We ran r2SCAN on Ti4GaAl5 (P4/m) and found that its imaginary part of the dielectric constant due to interband transitions at 0.5 eV is 67, its imaginary part of the dielectric constant due to interband transitions at 0.75 eV is 45, its imaginary part of the dielectric constant due to interband transitions at 1 eV is 31, its imaginary part of the dielectric constant due to interband transitions at 1.25 eV is 29, its imaginary part of the dielectric constant due to interband transitions at 1.5 eV is 27 and its imaginary part of the dielectric constant due to interband transitions at 2 eV is 18. We ran r2SCAN on GaIr4Ta3 (Pmmm, #47) and found that its imaginary part of the dielectric constant due to interband transitions at 3 eV is 22 and its imaginary part of the dielectric constant due to interband transitions at 5 eV is 13. We ran r2SCAN on Zn17Tm2 (R-3m, #166) and found that its imaginary part of the dielectric constant due to interband transitions at 3 eV is 23 and its imaginary part of the dielectric constant due to interband transitions at 5 eV is 5.3. We ran r²SCAN+rVV10 on Ge3Te4 (C2/m, #12) and found that its imaginary part of the dielectric constant due to interband transitions at 0.5 eV is 34, its imaginary part of the dielectric constant due to interband transitions at 0.75 eV is 26, its imaginary part of the dielectric constant due to interband transitions at 1 eV is 15, its imaginary part of the dielectric constant due to interband transitions at 1.25 eV is 15, its imaginary part of the dielectric constant due to interband transitions at 1.5 eV is 19 and its imaginary part of the dielectric constant due to interband transitions at 2 eV is 21. We ran r2SCAN on Mg2CuAg (P4/mmm) and found that its imaginary part of the dielectric constant due to interband transitions at 3 eV is 4.2 and its imaginary part of the dielectric constant due to interband transitions at 5 eV is 2.5. We ran r²SCAN+rVV10 on Y8As3PTe4 (R-3m, #166) and found that its imaginary part of the dielectric constant due to interband transitions at 3 eV is 7.2 and its imaginary part of the dielectric constant due to interband transitions at 5 eV is 10. We ran r2SCAN on Pd4Mg7Sr3 (C2/m, #12) and found that its imaginary part of the dielectric constant due to interband transitions at 3 eV is 5.4 and its imaginary part of the dielectric constant due to interband transitions at 5 eV is 2.4. We ran r2SCAN on AgSc5 (P4/mmm, #123) and found that its imaginary part of the dielectric constant due to interband transitions at 3 eV is 8.7 and its imaginary part of the dielectric constant due to interband transitions at 5 eV is 3.7. When Sn2Pd4Mg3 (P-3m1, #164) is calculated with r2SCAN, the imaginary part of the dielectric constant due to interband transitions at 3 eV is 11 and the imaginary part of the dielectric constant due to interband transitions at 5 eV is 5.5. When Ga4PdRuY2 (Amm2, #38) is calculated with r2SCAN, the imaginary part of the dielectric constant due to interband transitions at 3 eV is 13 and the imaginary part of the dielectric constant due to interband transitions at 5 eV is 9.7. When Hf4C2BiS (P-6m2) is calculated with r2SCAN, the imaginary part of the dielectric constant due to interband transitions at 3 eV is 9.7 and the imaginary part of the dielectric constant due to interband transitions at 5 eV is 10. When InCuPdSc (F-43m, #216) is calculated with r2SCAN, the imaginary part of the dielectric constant due to interband transitions at 0.5 eV is 73, the imaginary part of the dielectric constant due to interband transitions at 0.75 eV is 23, the imaginary part of the dielectric constant due to interband transitions at 1 eV is 16, the imaginary part of the dielectric constant due to interband transitions at 1.25 eV is 33, the imaginary part of the dielectric constant due to interband transitions at 1.5 eV is 22 and the imaginary part of the dielectric constant due to interband transitions at 2 eV is 6.8. When Ir2ZrScCa (I-4m2, #119) is calculated with r2SCAN, the imaginary part of the dielectric constant due to interband transitions at 3 eV is 10 and the imaginary part of the dielectric constant due to interband transitions at 5 eV is 11. When Ru6Zr5Mg (Immm, #71) is calculated with r2SCAN, the imaginary part of the dielectric constant due to interband transitions at 3 eV is 22 and the imaginary part of the dielectric constant due to interband transitions at 5 eV is 15. When RuTi6As2 (P-62m, #189) is calculated with r2SCAN, the imaginary part of the dielectric constant due to interband transitions at 3 eV is 20 and the imaginary part of the dielectric constant due to interband transitions at 5 eV is 9.5. When AuCo2MnN (P4/mmm, #123) is calculated with r2SCAN, the imaginary part of the dielectric constant due to interband transitions at 0.5 eV is 24, the imaginary part of the dielectric constant due to interband transitions at 0.75 eV is 23, the imaginary part of the dielectric constant due to interband transitions at 1 eV is 17, the imaginary part of the dielectric constant due to interband transitions at 1.25 eV is 21, the imaginary part of the dielectric constant due to interband transitions at 1.5 eV is 21 and the imaginary part of the dielectric constant due to interband transitions at 2 eV is 20. We ran r2SCAN on ordered Ba0.75Sr0.25Al2 (R3m, #160) and found that its imaginary part of the dielectric constant due to interband transitions at 0.5 eV is 53, its imaginary part of the dielectric constant due to interband transitions at 0.75 eV is 54, its imaginary part of the dielectric constant due to interband transitions at 1 eV is 32, its imaginary part of the dielectric constant due to interband transitions at 1.25 eV is 28, its imaginary part of the dielectric constant due to interband transitions at 1.5 eV is 29 and its imaginary part of the dielectric constant due to interband transitions at 2 eV is 17. When Cu2Au6Zn (P42/mnm) is calculated with r2SCAN, the imaginary part of the dielectric constant due to interband transitions at 3 eV is 8.1 and the imaginary part of the dielectric constant due to interband transitions at 5 eV is 4.9. We ran r2SCAN on AlZr2Si (Pmmn, #59) and found that its imaginary part of the dielectric constant due to interband transitions at 3 eV is 13 and its imaginary part of the dielectric constant due to interband transitions at 5 eV is 9.1. We ran r2SCAN on Ca2InBiN (P4/mmm) and found that its imaginary part of the dielectric constant due to interband transitions at 0.5 eV is 1.0, its imaginary part of the dielectric constant due to interband transitions at 0.75 eV is 3.1, its imaginary part of the dielectric constant due to interband transitions at 1 eV is 6.0, its imaginary part of the dielectric constant due to interband transitions at 1.25 eV is 13, its imaginary part of the dielectric constant due to interband transitions at 1.5 eV is 10 and its imaginary part of the dielectric constant due to interband transitions at 2 eV is 23. When Bi2Ga2In7 (C2/m, #12) is calculated with r2SCAN, the imaginary part of the dielectric constant due to interband transitions at 3 eV is 8.2 and the imaginary part of the dielectric constant due to interband transitions at 5 eV is 1.6. When Sn2GaZr6 (P-62m, #189) is calculated with r2SCAN, the imaginary part of the dielectric constant due to interband transitions at 0.5 eV is 41, the imaginary part of the dielectric constant due to interband transitions at 0.75 eV is 24, the imaginary part of the dielectric constant due to interband transitions at 1 eV is 19, the imaginary part of the dielectric constant due to interband transitions at 1.25 eV is 29, the imaginary part of the dielectric constant due to interband transitions at 1.5 eV is 35 and the imaginary part of the dielectric constant due to interband transitions at 2 eV is 16. We ran r2SCAN on Ti3SiC2 (P63/mmc) and found that its imaginary part of the dielectric constant due to interband transitions at 0.5 eV is 22, its imaginary part of the dielectric constant due to interband transitions at 0.75 eV is 17, its imaginary part of the dielectric constant due to interband transitions at 1 eV is 21, its imaginary part of the dielectric constant due to interband transitions at 1.25 eV is 28, its imaginary part of the dielectric constant due to interband transitions at 1.5 eV is 26 and its imaginary part of the dielectric constant due to interband transitions at 2 eV is 21. We ran r2SCAN on HfGe (Fm-3m, #225) and found that its imaginary part of the dielectric constant due to interband transitions at 3 eV is 15 and its imaginary part of the dielectric constant due to interband transitions at 5 eV is 16.